First-principles data

PBE predicts that MnNaAsO4 [Pnma, no. 62] (+2.4% shear strain between [010] and [100]) (remark: not the ground state) has a net magnetization of 0.71 Bohr magnetons per atom. PBEsol predicts that MoV2NbS6 [R3, no. 146] has a crystal density of 5.013 g/cm3, a mean nearest-neighbour distance of 2.344 Å, a cell length a of 5.634 Å, a length of lattice vector c of 17.46 Å and a ⟨d_NN⟩ (S site, 4-fold coordination) of 2.387 Å. GFN1-xTB (tight binding) gives MoWS2Se2 [P3m1, no. 156] (-0.75% biaxial strain in the (0001) plane) an atomic volume of 18.1 Å³ per atom. PBE predicts that AlGaInN3 [P3m1, no. 156] (+1.5% biaxial strain in the (0001) plane) has an electron effective mass of 0.15 m₀.